Calculated properties

H-decorated V_O near the interface between the (001) face of monoclinic HfO2 and amorphous SiO2, d = 0.8 Å from interface 2 into m-HfO2 by r2SCAN meta-GGA (remark: one site in one model; includes a wider rearrangement of the stack; the same calculation in HSE06 missed its lab check) => (0/-1) charge transition level above the VBM of monoclinic HfO2 4.30 eV